Simulation summary

Compound, Space group, System, Method, Remark, Result, experiment
W3Se2Te4, P-6m2, -0.8% uniaxial strain along [0001], HSE06, -, calculated lowest direct bandgap 0.621 eV, -
SrCu3, No. 166, -, r²SCAN, -, atomic volume 19.8 Å3/atom, -
ordered Si1.5Ge0.5C3, No. 8, +1.5% (100) biaxial strain, HSE06, without LO-TO splitting, highest Γ-point phonon frequency 980 cm-1, -
Ca2HgNSb, No. 123, -, PBEsol, -, lowest optical-branch frequency at the BZ center (negative for an imaginary mode) 37.87 cm-1, -
SrZrN2, No. 166, +2.4% (0001) biaxial strain, MACE-MPA-0 (machine-learned potential), -, atomic volume 15.3 Å3/atom, -
ordered Cd0.625Hg0.375S, No. 156, -3% (0001) biaxial strain, r2SCAN+D3(BJ)-ATM+SOC, -, E(ε) − E(0) 13.32 meV per atom; avg. in-plane stress (+ = tension) -2.822 GPa, -
Ca3At4I2, No. 2, -, PET-MAD-S 1.6+D3(BJ) (machine-learned potential), -, heat of formation -1.80 eV atom⁻¹, -
hexagonal gallium(III) sulfide, -, -2% (0001) biaxial strain, r²SCAN, -, low-frequency dielectric constant 9.4, "unstrained Ga2S3 (γ, F-43m): static permittivity 7.5 (298 K, infrared reflectivity)"
Nb3Ru, Fm-3m, -, r²SCAN, -, atomic volume 16.6 Å3/atom, -
BaPtZn, No. 187, -, PBEsol, without LO-TO splitting, highest Γ-point phonon frequency 184 cm-1, -
SrW2O6, No. 12, -1% (001) biaxial strain, HSE06, -, calculated band gap Eg 2.56 eV, -
In4Ga2P3As3, No. 156, at 4 GPa, PET-OMat-S (machine-learned potential), without LO-TO splitting, highest Γ-point phonon frequency 366 cm-1, -
CaF2, P42/mnm, -, HSE06@PBE, -, calculated band gap Eg 9.09 eV, "CaF2 (fluorite, Fm-3m): band gap 12.2 eV (low temperature)"
Zr2AgIn, No. 47, -, r²SCAN, -, heat of formation -0.21 eV atom⁻¹, -
MgGaAsO, No. 29, -, LDA, -, calculated lowest direct bandgap 0.944 eV, -
Cd2Be2SSe3, No. 156, -, LAK, -, heat of formation -0.77 eV atom⁻¹, -